Simulation summary

With TM, we obtain for Nb-site Cr (site 2 of 2) in Nb2Mo2S3Se5 [P3m1] (on 1 of 6 sublattice sites) (remark: doubtful: it includes the strain energy of another functional's geometry) an energy of substitution of 1.17 eV.
Calculations on Sc2Al3Ge2 [C2/m] with LDA yield a mean atomic volume of 16.7 Å3/atom.
With PET-OMat-S+D3(BJ) (machine-learned potential), we obtain for S-site Ge in beta-GaS (on 1 of 16 sublattice sites) an energy of substitution of 3.30 eV.
Calculations on C15 ScIr2 with MS2 yield a near-Fermi-level density of states (DOS, window half-width ≈ 0.4 eV) of 0.784 states/eV per atom.
Calculations on Nb3Ru4Cu [I4/mmm] with PBEsol yield an E_form of -0.21 eV/atom.
With PBEsol, we obtain for the (0 1 0) facet of Ga5AlN3Sb3 [Cm] (5.6-Å-thick slab) a surface energy of 0.59 J m⁻².
Calculations on a neutral P-on-Al antisite (site 2 of 3) in Ga3Al3PAs5 [P1] (24-site supercell, all Δμ = 0 relative to the elemental phases) with PBEsol yield a formation energy E_f of 2.44 eV.
With EAM (force field), we obtain for MoNi3 [P63/mmc] a minimum optical phonon frequency ω_min at the Γ point (imaginary modes negative) of -91.01 cm-1.